Simulation summary

Hf3O2S4 [C2/m, #12] | r2SCAN+rVV10 | ΔEf: -2.4 eV per atom
(NO)(PF6) [Pc] | BSE on r2SCAN | linear dichroism in O K-edge XAS: 10.41 Mb | BSE core-exciton binding energy of the first O K-edge peak: 8.0 eV
Zn3Ga4N6 [P21/c], temperature: 300 | Boltzmann equation in PET-MAD, on a structure that the potential relaxed and DFT didn't | MLIP-BTE fraction of phonon thermal conductivity arising from intermode tunneling at 300 K: 1.14 % | Γ_4ph/Γ_total of heat-carrying modes (300 K, BTE, ML potential): 3.9 % | MFP below which phonons contribute 50% of κ_lat at 300 K (ML potential, BTE): 52.4 nm | lattice thermal conductivity κa at 300 K (Boltzmann transport, ML potential): 23.01 W/m-K | phononic thermal conductivity κph parallel to the crystallographic b axis at 300 K from the BTE with a machine learning potential (MLP): 8.72 W/m-K | κL along c at 300 K (MLIP-BTE): 39.25 W/m-K
MnCu3 intermetallic [I4/mmm, #139] | r2SCAN | maximum magnetic moment on an individual atom: 3.91 μB | μ0M: 0.00 T | unsigned degree of spin polarisation at EF: 0.00 % | magnetic energy difference ΔE = E_other − EFM (lowest-energy other order): -64 meV per magnetic atom
hauerite (MnS2) [Pa-3] | r2SCAN | shear modulus: 39 GPa | E: 98 GPa
Cs2CdGeSe4 [I-42m, #121] | r2SCAN+rVV10 | crystallographic density Dx: 5.01 g/cm³ | energy relative to competing phases: 19 meV/atom | cohesive energy of the solid: 3.19 eV per atom
CdCl2-type anhydrous magnesium chloride | r2SCAN+rVV10 | bulk modulus K: 24 GPa
W6ReIr intermetallic [Pm-3, #200] | r2SCAN | crystallographic density Dx: 19.68 g/cm³ | energy relative to competing phases: 93 meV/atom | cohesive energy of the solid: 7.81 eV per atom | density of states at the Fermi energy: 0.76 per eV per atom
MgZr2N3 (magnesium zirconium nitride) [C2/m, #12] | r2SCAN | bulk modulus K: 220 GPa
Ni3CuAl5 intermetallic [R3m, #160] | r2SCAN | bulk modulus K: 147 GPa
Ni2Al3Ge [Pnma] | r2SCAN | atomic volume: 15 Å³ per atom
BaGaGeSi4 [Pnma] | r2SCAN | calculated bandgap energy: 0.0 eV